Computed values

- MoIr (P-3m1): LDA (VWN) electronic density of states near the Fermi level (within about 0.2 eV) 0.805 states/eV per atom, average Fermi velocity 4.831 10⁵ m/s
- PbGe (F-43m), on the lattice of SnGe: PBEsol electronic density of states near the Fermi level (within about 0.2 eV) 0.127 states/eV per atom
- WMoC (I41md): PBEsol electronic density of states near the Fermi level (within about 0.2 eV) 0.399 states/eV per atom, G_VRH 190.8 GPa, Young's modulus (Voigt–Reuss–Hill average) 476.8 GPa, second-order elastic constant C11 712.4 GPa, second-order elastic constant C12 110.3 GPa, second-order elastic constant C13 176.3 GPa
- NbRuRhCu (P4mm): r2SCAN electronic density of states near the Fermi level (within about 0.2 eV) 0.394 states/eV per atom, average Fermi velocity 4.434 10⁵ m/s, directionally averaged bare plasma frequency 4.121 eV, in-plane Drude plasma frequency 4.407 eV, ω_p ∥ c 3.479 eV, orientationally averaged ρλ figure of merit 14.79 10⁻¹⁶ Ω m²
- fcc Ir (Fm-3m), at 4 GPa: WC electronic density of states near the Fermi level (within about 0.2 eV) 0.897 states/eV per atom, average Fermi velocity 8.010 10⁵ m/s
- epsilon-tantalum nitride (P-62m, No. 189), +3% shear strain between [11-20] and [1-100]: PBEsol electronic density of states near the Fermi level (within about 0.2 eV) 0.098 states/eV per atom, directionally averaged bare plasma frequency 3.245 eV, orientationally averaged ρλ figure of merit 34.69 10⁻¹⁶ Ω m², E_strained − E_unstrained 5.278 meV per atom, shear stress component 5.016 GPa
- WMoCSi (P3m1, No. 156): PBEsol electronic density of states near the Fermi level (within about 0.2 eV) 0.344 states/eV per atom, average Fermi velocity 4.437 10⁵ m/s, G_VRH 170.3 GPa, Young's modulus (Voigt–Reuss–Hill average) 426.7 GPa, second-order elastic constant C11 445.9 GPa, second-order elastic constant C12 182.5 GPa
- TaWMoRu (F-43m, No. 216): r2SCAN electronic density of states near the Fermi level (within about 0.2 eV) 0.693 states/eV per atom, average Fermi velocity 4.179 10⁵ m/s, G_VRH 124.6 GPa, Young's modulus (Voigt–Reuss–Hill average) 326.0 GPa, second-order elastic constant C11 464.9 GPa, second-order elastic constant C12 192.7 GPa
- hcp lutetium: revPBE electronic density of states near the Fermi level (within about 0.2 eV) 1.628 states/eV per atom, average Fermi velocity 3.071 10⁵ m/s
- BP (boron phosphide) (P-6m2, No. 187): r2SCAN electronic density of states near the Fermi level (within about 0.2 eV) 0.274 states/eV per atom, average Fermi velocity 15.43 10⁵ m/s, energy relative to zinc blende 1481 meV per atom
- NbRuAl2 (I-4m2, No. 119): r2SCAN electronic density of states near the Fermi level (within about 0.2 eV) 0.477 states/eV per atom, average Fermi velocity 4.124 10⁵ m/s, directionally averaged bare plasma frequency 4.095 eV, in-plane Drude plasma frequency 2.944 eV, ω_p ∥ c 5.742 eV, orientationally averaged ρλ figure of merit 14.20 10⁻¹⁶ Ω m²
- rock-salt indium monotelluride, at 4 GPa: PW91 electronic density of states near the Fermi level (within about 0.2 eV) 0.442 states/eV per atom, average Fermi velocity 10.38 10⁵ m/s